Calculated properties

When TaWVC3(11-20) (P3m1) (t_film = 9.2 Å) is calculated with HISS+SOC (remark: doubtful: it includes the strain energy of another functional's geometry), the surface energy is 2.78 J/m².

When the (100) surface of PtSnSe (Pca21) (9.4 Å film) is calculated with optB88-vdW (remark: doubtful: it includes the strain energy of another functional's geometry), the surface energy is 1.11 J/m².

We ran HSE06 on the (10-10) surface of Ni2Si (P-62m) (16.6 Å film) (remark: doubtful: it includes the strain energy of another functional's geometry) and found that its surface energy is 2.29 J/m².

We ran HSE06 on the (11-20) surface of La3GeS2 (P-3m1) (6.4 Å film) (remark: doubtful: it includes the strain energy of another functional's geometry) and found that its surface energy is 1.11 J/m².

When Zn2AgPd(110) (Fm-3m) (t_film = 4.3 Å) is calculated with TM (remark: doubtful: it includes the strain energy of another functional's geometry), the surface energy is 1.40 J/m².

We ran SevenNet-0 (machine-learned potential) on ordered PbS0.25Se0.5Te0.25(110) (P4/mmm) (t_film = 6.2 Å) and found that its surface energy is 0.08 J/m².

When ZnRhHf2(110) (P4/mmm) (t_film = 9.3 Å) is calculated with SevenNet-0 (machine-learned potential), the surface energy is 1.37 J/m².

When In4Pd5Hf(110) (P4/mmm) (t_film = 9.4 Å) is calculated with PET-OMat-S (machine-learned potential), the surface energy is 0.86 J/m².

When Sn3Rh2IrSc3(10-10) (P-62m) (t_film = 12.8 Å) is calculated with TM (remark: doubtful: it includes the strain energy of another functional's geometry), the surface energy is 1.73 J/m².

We ran rigid-ion Morse (force field) on strontium orthogermanate(100) (P2_1/m) (t_film = 10.8 Å) and found that its surface energy is 0.57 J/m².

We ran HISS+SOC on Al2IrLa(11-20) (R3m) (t_film = 10.9 Å) (remark: doubtful: it includes the strain energy of another functional's geometry) and found that its surface energy is 1.38 J/m².

When AgBaSF(100) (P4/nmm) (t_film = 12.6 Å) is calculated with HSE06, the surface energy is 0.59 J/m².

When CuRh2W(100) (I4/mmm) (t_film = 5.8 Å) is calculated with PBEsol, the surface energy is 3.01 J/m².

When InAuSr(100) (Pnma) (t_film = 3.8 Å) is calculated with r2SCAN, the surface energy is 0.81 J/m².

We ran MACE-MPA-0 (machine-learned potential) on the (110) surface of Mn4Co3Ni (P4/mmm) (4.0 Å film) and found that its surface energy is 1.84 J/m².

We ran r2SCAN on the (110) surface of CuAl5 (Pmmm) (11.2 Å film) and found that its surface energy is 0.87 J/m².

We ran HSE06 on RhAsS(100) (Pmn2_1) (t_film = 9.1 Å) (remark: doubtful: it includes the strain energy of another functional's geometry) and found that its surface energy is 1.56 J/m².

We ran LDA on Zn2Ag2Ca(100) (I4/mmm) (t_film = 4.2 Å) (remark: doubtful: it includes the strain energy of another functional's geometry) and found that its surface energy is 1.00 J/m².

We ran SevenNet-0 (machine-learned potential) on CuNb2CS2(11-20) (P3m1) (t_film = 8.3 Å) and found that its surface energy is 0.95 J/m².

When the (010) surface of Hf4Zr2CN5 (C2/m) (14.5 Å film) is calculated with HSE06 (remark: doubtful: it includes the strain energy of another functional's geometry), the surface energy is 2.95 J/m².

We ran LDA+SOC on Ru3Cr(0001) (P6_3/mmc) (t_film = 6.3 Å) (remark: doubtful: it includes the strain energy of another functional's geometry) and found that its surface energy is 3.04 J/m².

When PdIrSi2(110) (Pmc2_1) (t_film = 9.0 Å) is calculated with HSE06 (remark: doubtful: it includes the strain energy of another functional's geometry), the surface energy is 1.63 J/m².

When Nb5Se4(001) (I4/m) (t_film = 5.1 Å) is calculated with HSE06 (remark: doubtful: it includes the strain energy of another functional's geometry), the surface energy is 1.35 J/m².

When Pd3Hf5(110) (P4/mmm) (t_film = 4.6 Å) is calculated with PBEsol, the surface energy is 1.88 J/m².

We ran vdW-DF-cx on ZnMg3Ca(001) (P2_1/m) (t_film = 7.8 Å) and found that its surface energy is 0.97 J/m².

We ran HSE06 on Cu2Ti(010) (Cmcm) (t_film = 4.5 Å) (remark: doubtful: it includes the strain energy of another functional's geometry) and found that its surface energy is 1.77 J/m².

We ran HSE06 on Ni5Co(11-20) (P-6m2) (t_film = 6.1 Å) (remark: doubtful: it includes the strain energy of another functional's geometry) and found that its surface energy is 1.52 J/m².

We ran HISS on InCuAu3(001) (P2_1/c) (t_film = 16.6 Å) (remark: doubtful: it includes the strain energy of another functional's geometry) and found that its surface energy is 1.02 J/m².

When AgLaBaS3(010) (P2_1/m) (t_film = 8.5 Å) is calculated with vdW-DF2 (remark: doubtful: it includes the strain energy of another functional's geometry), the surface energy is 0.76 J/m².

When GaV4GeC2(11-20) (P-6m2) (t_film = 5.9 Å) is calculated with r2SCAN, the surface energy is 2.63 J/m².

We ran PBEsol on the (001) surface of DyVO4 (I41/a) (5.6 Å film) and found that its surface energy is 0.67 J/m².

When TaHf2Si2(100) (P4/mbm) (t_film = 6.8 Å) is calculated with PBEsol, the surface energy is 2.86 J/m².